- Mg2Na2CS (P4mm): DFT (PBEsol) hole effective mass (harmonic mean over directions) 0.937 m_0, GH 24.04 GPa, polycrystalline Young's modulus (Hill) 61.06 GPa, elastic stiffness coefficient c11 103.2 GPa, elastic stiffness coefficient c12 5.75 GPa
- TiSi2O6 (C2): DFT (r2SCAN) (remark: doubtful) hole effective mass (harmonic mean over directions) 2.760 m_0
- GaSe (C2/m): optB88-vdW hole effective mass (harmonic mean over directions) 0.285 m_0; vs expt.: GaSe (phase not stated): hole mass 0.5 m_e (density-of-states, approximate value, p-type, Hall constant)
- In4GaAlP6 (P3m1): DFT-LDA hole effective mass (harmonic mean over directions) 0.199 m_0
- ZrSi7C8 (P3m1): GFN1-xTB (tight binding) hole effective mass (harmonic mean over directions) 1.265 m_0
- Cd2Zn3Se4Te (Imm2), +1.5% biaxial strain in the (001) plane: revPBE (remark: doubtful) hole effective mass (harmonic mean over directions) 0.206 m_0
- ordered In0.4Ga0.2Al0.4Sb (Cm): PBE+D3(BJ) hole effective mass (harmonic mean over directions) 0.071 m_0
- Pb3Si3N8 (R3): DFT (PBEsol) (remark: doubtful: the gap is so narrow that the bands may be inverted) hole effective mass (harmonic mean over directions) 1.328 m_0
- Ag2PdBr4 (P4/mmm): DFT (r2SCAN) (remark: doubtful) hole effective mass (harmonic mean over directions) 0.987 m_0
- dicesium sodium yttrium hexachloride (Cs2NaYCl6) (Fm-3m): DFT (PBEsol) (remark: doubtful) hole effective mass (harmonic mean over directions) 1.730 m_0
- 3R-CuScO2: DFT (r2SCAN) (remark: doubtful) hole effective mass (harmonic mean over directions) 0.996 m_0
- dialuminum triselenide (Al2Se3) (R3), +1.5% isotropic strain within the (0001) plane: PBE+D4 hole effective mass (harmonic mean over directions) 1.243 m_0, strain energy Es 3.230 meV/atom, average in-plane stress (tensile positive) 1.387 GPa
- SnCdO2 (P4/nmm), at 1.5 gigapascals: optB88-vdW hole effective mass (harmonic mean over directions) 0.843 m_0
- Al2LuScO6 (P21/c): SCAN hole effective mass (harmonic mean over directions) 1.250 m_0
- ZrHf2S6, isolated sheet: rev-vdW-DF2 hole effective mass (harmonic mean over directions) 0.255 m_0
- Bi2OSeCl2 (P-4m2): r²SCAN+D3(BJ) hole effective mass (harmonic mean over directions) 0.659 m_0
- ordered Mg0.2Hg0.8S (I-4): DFT (r2SCAN) hole effective mass (harmonic mean over directions) 0.207 m_0
- TaBiPb2O6 (Amm2): DFT-LDA hole effective mass (harmonic mean over directions) 0.617 m_0
- PbSr3F8 (Pm-3m): LDA (VWN) hole effective mass (harmonic mean over directions) 2.538 m_0
- ordered Ba0.5Ca0.5Mg2As2 (P2/m): DFT (PBEsol) hole effective mass (harmonic mean over directions) 0.252 m_0, GH 35.10 GPa, polycrystalline Young's modulus (Hill) 85.51 GPa, Poisson's ratio (Voigt–Reuss–Hill average) 0.218, longitudinal sound speed in the polycrystalline material 5.034 km s⁻¹
- ordered PbZr0.5Hf0.5O3 (I4mm), fixed Pb2ZrTiO6 cell: DFT (PBEsol) hole effective mass (harmonic mean over directions) 0.488 m_0
- ordered In0.5Al0.5YN2 (P3m1), +1% isotropic strain within the (0001) plane: DFT (PBEsol) hole effective mass (harmonic mean over directions) 1.957 m_0, strain energy Es 1.325 meV/atom, average in-plane stress (tensile positive) 1.425 GPa
- Al2NP (P-6m2): r²SCAN+D3(BJ) hole effective mass (harmonic mean over directions) 1.201 m_0
- SnZrHf2Se8 (I-42m): mBJ hole effective mass (harmonic mean over directions) 0.563 m_0
- ordered Ga0.5Al0.5N (P3m1): DFT (PBE) hole effective mass (harmonic mean over directions) 0.613 m_0
- sodium hydride (NaH) (Fm-3m), under uniaxial strain of +2.4% in the [001] direction, other dimensions fixed: TPSS (remark: doubtful) hole effective mass (harmonic mean over directions) 1.523 m_0
- ordered Mg0.6Cd0.4O (Immm), +1% isotropic strain within the (001) plane: DFT (PBE) hole effective mass (harmonic mean over directions) 1.587 m_0
- InVC2 (R3m): DFT (PBEsol) (remark: doubtful) hole effective mass (harmonic mean over directions) 0.745 m_0
- Ga4PAs3 (Amm2), +1.2% uniaxial strain along [100]: DFT (PBE) hole effective mass (harmonic mean over directions) 0.069 m_0, strain energy Es 1.051 meV/atom, σ (uniaxial, tension positive) 1.286 GPa
- ordered In0.5Ga0.5N (P63mc): DFT (PBEsol) (remark: doubtful: the gap is so narrow that the bands may be inverted) hole effective mass (harmonic mean over directions) 0.694 m_0
- Zn4Te2SSe (C2), C2 order: DFT (PBEsol) hole effective mass (harmonic mean over directions) 0.270 m_0, energy difference ΔE with respect to the Amm2 ordered configuration -2.152 meV/atom
- CrHgSr2S4 (P4/mmm), [001], [100] shear strain component = +1.5%: DFT (PBEsol) hole effective mass (harmonic mean over directions) 0.147 m_0, maximum site-projected spin moment 2.800 Bohr magnetons, strain energy Es 0.020 meV/atom, shearing stress (τ) 0.018 GPa